Simulation summary

Calculations on Ga2B3As3Sb2 (space group Imm2) with PBEsol yield an E_form of 0.19 eV atom⁻¹.

With MACE-MPA-0+D3(BJ) (machine-learned potential), we obtain for Er2CCl2 (space group P-3m1) a lowest zone-centre optic mode frequency (negative when imaginary) of 92.11 cm-1.

With AM05, we obtain for Cu12Ga3Ge (space group Fmm2) an electronic DOS in a window of about ±0.4 eV centered on the Fermi energy of 0.296 states/eV per atom.

Calculations on Cs2Na2NiPdSe4 (space group Pmm2) with PBEsol yield a lowest zone-centre optic mode frequency (negative when imaginary) of -44.61 cm-1.

Calculations on Pb4CdS2Se3 (space group R-3m) (lattice fixed to that of Pb4MgS2Se3) with HSE06 yield a theoretical VBM–CBM gap of 0.89 eV.

With r2SCAN, we obtain for KLaTe4 (space group P4/nbm) a stiffness matrix element C13 of 10.96 GPa, a stiffness matrix element C33 of 32.11 GPa, a stiffness matrix element C44 of 11.16 GPa, a Poisson's ratio (Voigt–Reuss–Hill average) of 0.245, a longitudinal sound speed in the polycrystalline material of 2.990 km s⁻¹ and a speed of sound (shear waves, polycrystal) of 1.739 km s⁻¹.

Calculations on SnGeSi4N8 (space group Pm) (+0.5% uniaxial deformation along [100]) with PBEsol yield a conduction-band effective mass of 0.43 mₑ.

Calculations on La2Cr3Si (space group P6_3/mmc) with r2SCAN yield a volume per atom of 19.5 Å³ per atom.

Calculations on SrAg2S2 (space group I4/mmm) with WC (remark: doubtful) yield a hole conductivity effective mass (directional harmonic mean) of 0.574 mₑ.

Calculations on Hf3Rh2PdAl3 (space group P-62m) with optB88-vdW yield an electronic DOS in a window of about ±0.2 eV centered on the Fermi energy of 0.466 states/eV per atom.

With PET-OMat-S (machine-learned potential), we obtain for LaInSeTe (space group R3m) a lowest zone-centre optic mode frequency (negative when imaginary) of 46.55 cm-1.

With SCAN, we obtain for In2Sn (space group Fm-3m) a volume per atom of 30.3 Å³ per atom.

With GFN1-xTB (tight binding), we obtain for CaTi2O4 (space group Cmcm) (shear strain of +4.5% between the [100] and [001] directions) an electronic DOS in a window of about ±0.4 eV centered on the Fermi energy of 0.822 states/eV per atom, an energy relative to the unstrained structure of 2.314 meV/atom and a σ_shear of 2.818 GPa.

Calculations on ZrAlNi6 (space group P4/mmm) with MACE-MPA-0 (machine-learned potential) yield a stiffness matrix element C44 of 110.3 GPa, a Poisson's ratio (Voigt–Reuss–Hill average) of 0.303, a longitudinal sound speed in the polycrystalline material of 5.961 km s⁻¹, a speed of sound (shear waves, polycrystal) of 3.167 km s⁻¹ and a Debye temperature derived from elastic moduli of 455.4 K.

Calculations on Pb2Hg2SeTe3 (space group Cm) with MACE-MPA-0 (machine-learned potential) yield a volume per atom of 35.6 Å³ per atom.

With LDA, we obtain for W2S2TeSe (space group Imm2) an electronic DOS in a window of about ±0.4 eV centered on the Fermi energy of 0.504 states/eV per atom.

Calculations on Pd4CdO8 (space group R-3m) with LDA yield an electronic DOS in a window of about ±0.4 eV centered on the Fermi energy of 0.613 states/eV per atom.

Calculations on Ba2TiSnO6 (space group Fm-3m) (-2.25% biaxial strain in the (001) plane) with PBEsol yield an energy relative to the unstrained structure of 15.44 meV/atom and an avg. in-plane stress (+ = tension) of -8.384 GPa.

Calculations on Cd5S3Te2 (space group Imm2) with PET-OMat-S (machine-learned potential) yield a shear modulus (VRH average) of 16.50 GPa, a Young's modulus E in the Hill approximation of 43.99 GPa, a Poisson's ratio (Voigt–Reuss–Hill average) of 0.333, a longitudinal sound speed in the polycrystalline material of 3.601 km s⁻¹, a speed of sound (shear waves, polycrystal) of 1.801 km s⁻¹ and a Debye temperature derived from elastic moduli of 194.0 K.

With PBEsol, we obtain for NiRuF6 (space group P312) (-1% uniaxial strain along [1-100]) a total magnetic moment per atom of 0.50 μB/atom.

Calculations on Hg2Be4SeTe5 (space group P3m1) with PBEsol yield a volume per atom of 25.1 Å³ per atom.

Calculations on Zn7S5SeTe (space group R3m) with PET-MAD-S 1.6 (machine-learned potential) yield an E_form of -0.90 eV atom⁻¹.

With PBEsol, we obtain for Pb2HfTiO6 (space group P4/mmm) a volume per atom of 13.0 Å³ per atom.

With GAM, we obtain for Mn3Fe7Ni2Pd2 (space group P4mm) (remark: doubtful: the result may owe much to the strain of another method's geometry) a largest atomic spin magnetic moment of 3.136 Bohr magnetons.

With r2SCAN, we obtain for La4RhLi2In (space group R-3m) a theoretical VBM–CBM gap of 0.00 eV.

With r2SCAN, we obtain for VCoGe (space group Pnma) (-1% (100) biaxial strain) a theoretical VBM–CBM gap of 0.00 eV.

Calculations on Nb3MoAs6 (space group Cm) with PBEsol yield an electronic DOS in a window of about ±0.2 eV centered on the Fermi energy of 0.353 states/eV per atom.

Calculations on Ba2SeH2 (space group I4/mmm) (+0.8% uniaxial deformation along [100]) with r2SCAN yield a volume per atom of 24.4 Å³ per atom.

Calculations on CaNiO2 (space group P4/mmm) with r2SCAN yield a volume per atom of 11.4 Å³ per atom.

Calculations on Hf2ZrS4Te2 (space group P-3m1) with rev-vdW-DF2 yield a volume per atom of 24.6 Å³ per atom.

With r2SCAN, we obtain for Ir4P4Se3S (space group R3) a hole conductivity effective mass (directional harmonic mean) of 0.502 mₑ.

Calculations on Ti2TaNi (space group P4/mmm) with r2SCAN yield a volume per atom of 15.5 Å³ per atom.